DFT results

formula & system & functional & remark & result \\
\hline
clean Ru(0001) & reaction SiH3(NiPr2) → SiH3* + NiPr2* (SiH3(NiPr2) = (diisopropylamino)silane), 1.01 nm² cell & rev-vdW-DF2//r²SCAN+rVV10 & r2SCAN+rVV10 missed its lab check on barriers & apparent activation energy relative to the separated reactants -2.39 eV \\
amorphous HfO₂ surface bearing 6.7 OH groups per nm² & reaction [C6H5N]H* + HfCp(NMe2)3 → [C6H5N]Hf(C5H5)(NMe2)2* + HNMe2 (HfCp(NMe2)3 = (cyclopentadienyl)tris(dimethylamido)hafnium) at a full inhibitor layer of aniline (bound by aniline + OH* → C6H6N* + H2O; 4.2 per nm²), less one molecule per cell,, 1.19 nm² cell & ωB97M-V//r²SCAN+rVV10 & not checked against measurements; an unconfirmed saddle; one patch of a glass that a learned potential made & apparent activation energy relative to the separated reactants 0.65 eV; transition-state energy relative to the adsorbed state 1.59 eV \\